At the HSE06 ΔSCF on r2SCAN geometries level, an O atom (neighbours Ga at 1.91 Å (which has 4 O), In at 2.05 Å (5 O), In at 2.25 Å (5 O), In at 2.65 Å (6 O)) in underdense amorphous InGaZnO₄ of density 4.75 g/cm³ (defect-free, quenched sample 2) (remark: not checked against measurements; a learned potential made the glass) shows an O 1s core-level shift (CLS) from the mean O binding energy in the pristine film of -0.04 eV.